DFT results

Q: What does HSE give for SrTe3O8 (No. 84)?
A: The calculated band gap is 3.72 eV.